Computed values

Mg₇S₃Se₂Te₂ (space group Imm2, orthorhombic) was studied in DFT-PBE, where its crystal density equals 2.981 g/cm³, its average nearest-neighbour interatomic distance equals 2.550 Å, its length of lattice vector a equals 4.249 Å, its unit-cell parameter b equals 29.99 Å, its lattice parameter c equals 5.940 Å and its mean distance d_avg of the 4 nearest atoms from the Mg site equals 2.606 Å.